Crystal	Symmetry	Method	Remark	Mixing energy relative to AgAlSe₂ and AgGaSe₂ in the Pna21 structure [meV atom⁻¹]
Ag2AlGaSe4	Pc	r2SCANh	doubtful: it includes the strain energy of another functional's geometry	1.182